Relaxed structures from a DFT study of O on As's site at the Ga core of the perfect 60° dislocation in GaAs (F-43m)

They can include metastable forms and reference structures, such as a clean host or a free molecule. Learned potentials proposed many of the starting structures, and made any amorphous part.

The defect in the dipole's cell (As287Ga288O, charge -1), relaxed in r2SCAN:
576
Lattice="18.9511 -19.7375 -0.8986 22.6495 19.7375 0.508 0 0 16.0337" pbc="T T T"
As 24.768 -0.435 -0.212
Ga 27.014 0.403 -0.218
As 23.012 -3.711 0.014
Ga 18.333 -2.885 0.001
Ga 25.316 -2.86 0.014
Ga 23.176 -6.171 0.142
As 16.096 -3.761 0.087
As 20.627 -16.863 0.21
Ga 23.01 -16.026 0.207
As 23.181 -13.558 0.236
As 25.604 -10.269 0.231
Ga 20.918 -9.455 0.223
As 20.869 -6.995 0.164
As 27.961 -6.904 0.205
Ga 16.258 -6.205 0.225
As 30.353 -3.405 0.177
Ga 16.087 -16.047 0.268
As 16.26 -13.591 0.328
Ga 25.547 -12.761 0.253
Ga 18.564 -12.748 0.266
As 18.614 -10.291 0.268
Ga 27.951 -9.424 0.271
Ga 30.301 -5.959 0.27
Ga 14.043 -9.502 0.387
As 14 -7.074 0.391
Ga 11.643 -3.017 0.418
As 11.135 -0.642 0.384
As 11.755 -10.321 0.512
Ga 32.908 -2.715 0.468
Ga 9.473 -6.366 0.624
As 7.158 -7.038 0.73
As 9.469 -3.984 0.746
As 40.42 -0.44 0.66
As 33.527 -0.315 0.661
Ga 35.901 0.408 0.67
As 36.43 2.846 0.843
Ga 5.166 -2.855 0.877
Ga 1.188 0.436 1.047
Ga 31.865 3.94 1.043
Ga 34.397 6.998 0.959
As 5.705 -0.438 1.072
Ga 8.131 0.331 1.067
Ga 30.22 1.225 1.122
As 8.817 2.745 1.139
As 32.056 6.336 1.06
Ga 29.808 10.293 1.173
Ga 11.357 3.454 1.268
O 29.857 3.455 1.277
As 11.313 6.006 1.252
Ga 13.651 6.927 1.33
Ga 27.546 7.124 1.278
As 13.656 9.449 1.275
As 27.51 9.531 1.282
Ga 16.003 10.273 1.349
As 16.063 12.759 1.348
Ga 25.33 13.586 1.345
Ga 25.446 3.73 1.44
As 18.408 6.15 1.415
As 25.316 6.184 1.374
Ga 20.715 6.979 1.414
As 20.67 9.441 1.381
Ga 22.975 10.279 1.359
As 23.026 12.735 1.382
Ga 18.423 13.556 1.393
As 18.618 16.018 1.45
As 25.501 16.038 1.42
As 14.445 -0.543 1.548
As 16.258 2.835 1.47
As 23.21 2.857 1.53
Ga 18.564 3.684 1.503
Ga 20.991 16.86 1.462
Ga 16.675 0.385 1.674
As 21.349 -0.443 1.766
As 28.328 -0.226 1.802
Ga 23.604 0.415 1.757
As 19.517 -3.719 2.028
Ga 21.793 -2.883 1.988
As 26.632 -3.604 2.054
Ga 14.932 -2.93 2.074
Ga 28.975 -2.652 2.091
Ga 19.512 -16.028 2.222
Ga 22.029 -12.732 2.241
As 22.09 -10.264 2.229
Ga 24.423 -9.439 2.224
As 17.414 -7.018 2.229
As 24.397 -6.96 2.16
Ga 19.693 -6.174 2.16
Ga 26.726 -6.094 2.181
As 17.173 -16.889 2.257
As 19.698 -13.567 2.263
Ga 15.158 -12.736 2.34
As 29.115 -10.312 2.293
Ga 17.471 -9.465 2.275
As 31.474 -6.878 2.301
As 15.186 -10.301 2.375
Ga 12.868 -6.266 2.413
Ga 33.853 -6.113 2.446
As 12.749 -3.852 2.4
Ga 10.636 -9.521 2.541
As 34.009 -3.634 2.492
Ga 32.262 0.788 2.525
As 10.612 -7.122 2.599
Ga 36.441 -2.865 2.559
As 36.957 -0.437 2.674
Ga 39.334 0.411 2.674
Ga 6.071 -6.204 2.761
Ga 8.459 -3.093 2.793
Ga 35.356 3.792 2.816
As 6.156 -3.773 2.857
As 35.512 6.209 2.941
As 2.267 -0.419 3.044
As 33.044 3.088 2.95
Ga 28.888 3.89 2.99
As 9.047 -0.726 3.094
Ga 4.643 0.435 3.076
As 5.193 2.864 3.107
Ga 7.645 3.622 3.138
Ga 30.985 7.141 3.1
As 7.754 6.115 3.162
As 28.729 6.295 3.215
Ga 10.135 6.896 3.235
As 30.96 9.536 3.155
As 12.669 2.707 3.312
Ga 12.485 10.33 3.257
Ga 26.387 10.316 3.305
As 26.422 12.748 3.341
Ga 13.147 0.235 3.432
As 26.688 2.929 3.39
Ga 14.993 3.637 3.431
As 14.88 6.124 3.359
As 21.884 6.157 3.427
Ga 17.21 6.965 3.405
Ga 24.163 7.004 3.374
As 17.181 9.442 3.364
As 24.111 9.454 3.36
Ga 19.511 10.261 3.385
As 19.572 12.726 3.396
Ga 21.901 13.56 3.397
Ga 24.43 16.884 3.441
As 19.772 2.856 3.537
Ga 22.048 3.701 3.516
As 22.096 16.018 3.456
As 17.894 -0.447 3.73
Ga 20.154 0.408 3.729
Ga 27.059 0.502 3.719
As 24.829 -0.413 3.795
As 23.024 -3.7 4.02
Ga 18.335 -2.881 4.01
Ga 25.332 -2.85 4.016
Ga 23.181 -6.164 4.147
As 16.098 -3.755 4.097
As 20.626 -16.863 4.217
Ga 23.009 -16.026 4.215
As 23.179 -13.558 4.244
As 25.603 -10.27 4.238
Ga 20.919 -9.452 4.23
As 20.873 -6.99 4.171
As 27.956 -6.908 4.208
Ga 16.264 -6.196 4.234
As 30.331 -3.414 4.173
Ga 16.053 -16.046 4.255
As 16.25 -13.59 4.33
Ga 25.546 -12.762 4.26
Ga 18.558 -12.748 4.271
As 18.613 -10.289 4.274
Ga 27.949 -9.428 4.276
Ga 30.296 -5.968 4.268
Ga 14.062 -9.482 4.397
As 14.008 -7.059 4.4
Ga 11.644 -3.021 4.426
As 11.137 -0.645 4.394
As 11.778 -10.289 4.524
Ga 32.85 -2.686 4.464
Ga 9.472 -6.373 4.633
As 33.332 -0.233 4.561
Ga 35.791 0.447 4.633
As 7.158 -7.049 4.74
As 40.421 -0.442 4.664
As 9.469 -3.989 4.754
As 36.371 2.87 4.807
Ga 5.168 -2.856 4.887
Ga 32.12 3.974 5.029
Ga 34.43 7.043 4.973
As 5.707 -0.439 5.081
Ga 8.132 0.331 5.076
Ga 1.189 0.435 5.054
As 8.817 2.745 5.148
As 29.894 3.11 5.095
As 32.118 6.365 5.076
Ga 29.811 10.281 5.186
Ga 11.358 3.454 5.277
As 11.313 6.006 5.261
Ga 13.652 6.927 5.339
Ga 27.575 7.039 5.262
As 13.656 9.449 5.283
As 27.53 9.469 5.272
Ga 25.512 3.743 5.41
As 18.41 6.149 5.426
As 25.32 6.183 5.374
Ga 20.718 6.978 5.426
As 20.671 9.439 5.392
Ga 16.003 10.273 5.358
Ga 22.976 10.275 5.372
As 23.028 12.732 5.393
As 16.064 12.76 5.353
Ga 18.424 13.555 5.402
Ga 25.33 13.586 5.362
As 25.503 16.038 5.432
As 16.259 2.835 5.481
As 23.259 2.864 5.515
Ga 18.565 3.683 5.516
As 18.619 16.018 5.456
Ga 20.991 16.858 5.47
As 14.445 -0.542 5.56
Ga 16.675 0.385 5.687
As 21.368 -0.437 5.771
As 28.263 -0.358 5.785
Ga 23.628 0.421 5.756
As 19.523 -3.715 6.035
Ga 21.801 -2.879 5.996
Ga 30.257 0.909 6.038
As 26.607 -3.651 6.068
Ga 14.931 -2.929 6.083
Ga 28.956 -2.763 6.119
As 17.149 -16.883 6.249
Ga 19.496 -16.028 6.22
Ga 22.023 -12.736 6.247
As 22.084 -10.269 6.236
Ga 24.416 -9.45 6.232
As 17.418 -7.014 6.237
As 24.387 -6.975 6.168
Ga 19.697 -6.17 6.168
Ga 26.715 -6.129 6.191
As 19.69 -13.568 6.268
As 29.115 -10.311 6.3
Ga 17.476 -9.462 6.285
As 31.473 -6.876 6.304
Ga 15.165 -12.734 6.354
As 15.192 -10.298 6.385
Ga 12.868 -6.266 6.423
Ga 33.849 -6.102 6.441
As 12.749 -3.853 6.41
As 34.003 -3.612 6.47
Ga 10.635 -9.523 6.553
As 10.611 -7.124 6.61
Ga 36.437 -2.851 6.555
As 36.91 -0.413 6.629
Ga 39.308 0.419 6.654
Ga 32.555 0.722 6.733
Ga 6.072 -6.211 6.769
Ga 8.459 -3.097 6.801
As 6.157 -3.779 6.865
Ga 35.428 3.783 6.865
As 2.271 -0.419 7.049
As 33.141 3.08 7.001
As 35.524 6.207 6.955
As 9.046 -0.729 7.103
Ga 4.645 0.436 7.082
As 5.191 2.865 7.115
Ga 7.644 3.622 7.146
Ga 30.996 7.113 7.112
Ga 28.772 3.886 7.18
As 7.753 6.115 7.17
Ga 10.135 6.896 7.242
As 30.962 9.515 7.166
As 12.672 2.708 7.322
As 28.724 6.294 7.258
Ga 12.485 10.33 7.263
Ga 26.405 10.28 7.3
As 26.43 12.722 7.342
Ga 13.144 0.235 7.441
As 26.609 2.901 7.45
Ga 14.996 3.637 7.442
As 14.881 6.123 7.369
As 21.895 6.152 7.434
Ga 17.212 6.963 7.415
Ga 24.175 6.995 7.39
As 17.182 9.439 7.37
As 24.119 9.445 7.367
Ga 19.512 10.259 7.395
As 19.573 12.724 7.403
Ga 21.902 13.558 7.405
As 19.795 2.857 7.54
Ga 22.08 3.696 7.515
As 22.098 16.016 7.463
Ga 24.431 16.884 7.45
As 17.905 -0.443 7.738
Ga 20.17 0.408 7.737
As 24.829 -0.436 7.804
Ga 27.056 0.483 7.754
As 23.018 -3.709 8.031
Ga 18.339 -2.879 8.018
Ga 25.328 -2.873 8.035
As 16.101 -3.754 8.104
As 20.612 -16.859 8.22
Ga 23 -16.026 8.22
As 25.6 -10.274 8.247
Ga 20.919 -9.454 8.24
As 20.871 -6.993 8.181
As 27.956 -6.917 8.221
Ga 16.265 -6.195 8.242
Ga 23.179 -6.171 8.158
As 30.338 -3.433 8.198
Ga 16.089 -16.043 8.283
As 16.259 -13.587 8.344
As 23.175 -13.559 8.251
Ga 25.543 -12.765 8.268
Ga 18.563 -12.746 8.283
As 18.615 -10.289 8.284
Ga 27.948 -9.435 8.286
Ga 30.3 -5.985 8.282
Ga 14.062 -9.484 8.406
As 14.009 -7.061 8.409
Ga 11.642 -3.02 8.435
As 11.134 -0.645 8.403
As 11.779 -10.294 8.533
Ga 32.883 -2.738 8.483
Ga 9.471 -6.373 8.642
As 40.413 -0.433 8.645
As 7.159 -7.055 8.749
As 33.502 -0.317 8.692
Ga 35.906 0.437 8.679
As 9.468 -3.989 8.764
Ga 5.167 -2.857 8.893
As 36.427 2.867 8.854
Ga 1.183 0.44 9.048
Ga 34.432 7.035 8.985
As 5.705 -0.44 9.088
Ga 8.13 0.33 9.084
Ga 32.114 3.953 9.052
As 32.122 6.347 9.093
As 8.816 2.745 9.155
As 29.88 3.107 9.226
Ga 29.814 10.273 9.195
Ga 11.357 3.454 9.285
As 11.312 6.006 9.268
Ga 13.651 6.928 9.346
Ga 27.577 7.042 9.296
As 13.654 9.45 9.29
As 27.53 9.469 9.295
As 16.062 12.762 9.349
As 18.416 6.148 9.434
As 25.325 6.171 9.394
Ga 20.725 6.973 9.435
As 20.676 9.435 9.399
Ga 16.001 10.275 9.359
Ga 22.982 10.269 9.38
As 23.03 12.728 9.4
Ga 18.422 13.56 9.403
Ga 25.336 13.572 9.363
As 18.618 16.025 9.45
As 25.504 16.028 9.436
As 16.273 2.838 9.489
As 23.24 2.852 9.548
Ga 18.586 3.683 9.525
Ga 25.482 3.726 9.471
Ga 20.991 16.864 9.47
As 14.446 -0.541 9.566
Ga 16.677 0.386 9.691
As 21.379 -0.44 9.782
As 28.275 -0.366 9.819
Ga 23.646 0.411 9.779
As 19.521 -3.716 10.044
Ga 21.799 -2.883 10.008
As 26.608 -3.658 10.084
Ga 14.932 -2.928 10.091
Ga 28.959 -2.771 10.14
Ga 30.286 0.877 10.067
Ga 19.505 -16.027 10.241
As 22.084 -10.27 10.247
Ga 24.416 -9.452 10.242
As 17.417 -7.016 10.246
As 24.386 -6.977 10.179
Ga 19.696 -6.172 10.177
Ga 26.715 -6.134 10.203
As 17.165 -16.883 10.281
As 19.694 -13.568 10.28
Ga 22.025 -12.736 10.258
As 29.113 -10.315 10.31
Ga 17.475 -9.463 10.295
As 31.473 -6.885 10.32
Ga 15.164 -12.737 10.366
As 15.191 -10.3 10.395
Ga 12.868 -6.267 10.432
As 12.749 -3.853 10.418
Ga 33.856 -6.13 10.452
As 34.026 -3.653 10.486
Ga 10.634 -9.526 10.562
As 10.611 -7.126 10.618
Ga 36.458 -2.866 10.566
As 36.999 -0.437 10.657
Ga 39.362 0.415 10.669
Ga 6.07 -6.207 10.774
Ga 8.458 -3.096 10.81
Ga 32.585 0.708 10.761
As 6.155 -3.775 10.872
Ga 35.424 3.778 10.89
As 2.26 -0.415 11.049
As 33.136 3.074 11.032
As 35.524 6.203 10.969
As 9.045 -0.728 11.111
Ga 4.638 0.437 11.086
As 5.188 2.865 11.119
Ga 30.997 7.101 11.13
Ga 7.642 3.621 11.152
As 7.752 6.113 11.178
As 30.963 9.507 11.175
As 12.671 2.708 11.327
As 28.729 6.274 11.293
Ga 10.133 6.894 11.251
Ga 12.484 10.325 11.274
Ga 26.404 10.282 11.318
Ga 13.145 0.236 11.448
Ga 14.996 3.638 11.445
Ga 28.799 3.858 11.354
As 14.88 6.125 11.375
As 21.897 6.15 11.448
Ga 17.211 6.966 11.419
Ga 24.179 6.988 11.405
As 17.18 9.443 11.375
As 24.12 9.441 11.379
Ga 19.511 10.262 11.398
As 19.57 12.728 11.406
As 26.428 12.724 11.354
Ga 21.899 13.562 11.408
As 26.623 2.889 11.496
As 22.095 16.022 11.465
Ga 24.429 16.887 11.45
As 19.803 2.858 11.562
Ga 22.093 3.694 11.553
As 17.899 -0.445 11.741
Ga 20.162 0.407 11.739
As 24.857 -0.432 11.825
Ga 27.103 0.475 11.825
As 23.019 -3.708 12.041
Ga 18.336 -2.88 12.026
As 16.099 -3.755 12.113
Ga 25.329 -2.87 12.051
As 20.628 -16.863 12.232
Ga 23.009 -16.027 12.23
Ga 20.918 -9.455 12.249
As 20.87 -6.994 12.19
As 27.957 -6.915 12.233
Ga 23.178 -6.171 12.168
As 30.345 -3.429 12.212
Ga 16.07 -16.047 12.307
As 23.179 -13.559 12.261
Ga 25.545 -12.764 12.277
Ga 18.562 -12.748 12.294
As 18.613 -10.291 12.294
As 25.602 -10.273 12.256
Ga 27.949 -9.432 12.296
Ga 16.264 -6.196 12.25
Ga 30.3 -5.978 12.295
As 16.256 -13.591 12.356
Ga 14.061 -9.486 12.414
As 14.008 -7.062 12.418
Ga 11.643 -3.019 12.443
As 11.135 -0.644 12.41
As 11.778 -10.296 12.542
Ga 32.901 -2.759 12.483
Ga 9.471 -6.371 12.649
As 33.591 -0.367 12.653
As 40.429 -0.439 12.673
Ga 35.952 0.423 12.676
As 7.157 -7.046 12.753
As 9.469 -3.988 12.771
Ga 5.164 -2.854 12.9
As 36.399 2.862 12.89
Ga 34.424 7.033 12.996
As 5.7 -0.437 13.095
Ga 8.127 0.332 13.091
Ga 1.193 0.436 13.065
Ga 32.1 3.932 13.095
As 32.119 6.335 13.11
As 8.815 2.746 13.163
Ga 29.807 10.284 13.193
Ga 11.357 3.455 13.292
As 11.312 6.006 13.277
Ga 27.579 7.032 13.317
As 13.655 9.449 13.301
As 27.53 9.465 13.311
As 29.883 3.106 13.427
As 18.41 6.15 13.439
As 25.328 6.165 13.413
Ga 13.651 6.927 13.355
Ga 20.719 6.978 13.44
As 20.67 9.441 13.405
Ga 16.003 10.271 13.371
Ga 22.975 10.277 13.383
As 23.026 12.735 13.405
As 16.064 12.755 13.367
Ga 18.424 13.554 13.414
Ga 25.329 13.587 13.366
As 25.499 16.04 13.442
As 16.26 2.836 13.494
Ga 18.567 3.684 13.527
Ga 25.556 3.722 13.539
As 18.625 16.017 13.468
Ga 20.997 16.861 13.482
As 14.445 -0.542 13.573
As 23.286 2.862 13.583
Ga 16.676 0.386 13.698
As 21.361 -0.44 13.778
Ga 23.621 0.412 13.771
As 28.321 -0.325 13.885
Ga 21.796 -2.882 14.014
As 19.518 -3.718 14.052
As 26.613 -3.646 14.093
Ga 14.932 -2.929 14.099
Ga 28.958 -2.723 14.142
Ga 19.514 -16.029 14.246
As 24.387 -6.975 14.188
Ga 19.693 -6.174 14.186
Ga 26.713 -6.122 14.212
As 17.177 -16.889 14.285
As 19.697 -13.57 14.288
Ga 22.028 -12.736 14.266
As 22.086 -10.27 14.255
As 29.115 -10.312 14.32
Ga 17.471 -9.467 14.304
Ga 24.417 -9.45 14.25
As 17.414 -7.019 14.255
As 31.474 -6.877 14.332
Ga 15.158 -12.744 14.376
As 15.185 -10.307 14.404
Ga 12.869 -6.264 14.439
As 12.749 -3.851 14.426
Ga 33.857 -6.123 14.468
As 34.025 -3.647 14.508
Ga 10.636 -9.516 14.566
As 10.613 -7.119 14.627
Ga 36.455 -2.867 14.578
Ga 30.237 0.959 14.607
As 36.986 -0.439 14.688
Ga 39.352 0.41 14.691
Ga 32.587 0.605 14.65
Ga 6.07 -6.203 14.781
Ga 8.458 -3.093 14.817
As 6.155 -3.772 14.879
Ga 35.366 3.768 14.935
As 35.515 6.191 14.975
As 9.045 -0.726 15.118
As 2.265 -0.417 15.068
Ga 4.641 0.436 15.1
As 5.192 2.865 15.131
As 33.07 3.019 15.083
Ga 30.975 7.149 15.113
Ga 7.644 3.622 15.163
As 7.754 6.115 15.188
As 30.959 9.542 15.177
As 12.669 2.708 15.336
As 28.721 6.317 15.346
Ga 10.135 6.896 15.261
Ga 12.485 10.33 15.284
Ga 26.391 10.308 15.311
As 14.879 6.124 15.384
Ga 17.21 6.965 15.428
Ga 24.168 7.002 15.407
As 17.18 9.442 15.387
As 24.112 9.453 15.382
Ga 19.51 10.262 15.408
As 19.571 12.727 15.419
As 26.422 12.744 15.355
Ga 21.899 13.562 15.419
Ga 13.146 0.237 15.456
Ga 14.993 3.638 15.454
Ga 22.055 3.697 15.538
Ga 28.904 3.908 15.538
As 21.888 6.155 15.451
As 22.094 16.021 15.48
Ga 24.429 16.887 15.464
As 19.776 2.855 15.557
As 26.719 2.878 15.578
Ga 20.16 0.406 15.746
As 17.897 -0.449 15.751
